Simulation summary

With LDA, we obtain for the Si<sub>Al</sub> defect (site 2 of 2) in TiAl<sub>4</sub>GeO<sub>10</sub> in Amm2, #38 (25% Si-doped) (remark: doubtful) a total spin moment per cell of 0.386 Bohr magnetons and a largest atomic spin magnetic moment of 0.366 Bohr magnetons.
With PBEsol, we obtain for a neutral Si-on-Cu antisite (site 1 of 3) in Sr2NiCu3Si2 in P3m1 (32-atom cell) a density of states N(E) averaged over approximately E<sub>F</sub> ± 0.4 eV of 0.422 states/eV per atom.